DFT results

compound & system & theory & surface energy per unit area [J/m^2] \\
\hline
thortveitite-type yttrium disilicate (110) surface & thickness t = 16.3 Å & DFT-PBE & 0.9 \\